Simulation summary

model structure 2 for the SiO2-on-Si(001) system, Si atom (bonded to 4 Si at 2.33 to 2.44 Å; 1.3 Å from the defect's centre; 1.5 Å into the Si from the interface) at an O vacancy (charge 0; 0.9 Å into the Si from the interface) in a stack by r2SCAN ΔSCF on HSE06 geometries (remark: atoms' shifts narrowly missed their lab check; one small model of the interface; the frozen core made Si's shifts 12% too large in test molecules) => EB(Si 2p, with defect) − EB(Si 2p, same atom without defect) -0.81 eV